Computed values

Crystal; Space group; Theory; Seebeck coefficient at 300 K and an electron concentration of 10²⁰ cm⁻³ in the constant relaxation time approximation [μV K⁻¹]; Conductivity effective mass at a hole concentration of 10²⁰ cm⁻³ and 300 K [mₑ]; Seebeck coefficient at 300 K and a hole concentration of 10²⁰ cm⁻³ in the constant relaxation time approximation [μV K⁻¹]; n-type power factor anisotropy at 300 K (best-axis peak over worst-axis value at the same doping); p-type PF_best/PF_worst at 300 K and the optimal doping for the best axis; Complexity factor (n-type, 10²⁰ carriers/cm³, 300 K)
Cu2HgSnTe4; I-4; Boltzmann transport at a constant relaxation time (r2SCAN's bands fitted to HSE06's, with spin-orbit coupling); -64; 0.42; 78; 1.8; 1.0; 2.0